DFT results

formula  space group  theory  remark  E$_{mix}$ (ref. ScGaAl$_2$O$_6$ and ScInAl$_2$O$_6$, both Cm) [meV per atom]
Sc2InGaAl4O12  P1  revPBE  doubtful: it includes the strain energy of another functional's geometry  1.339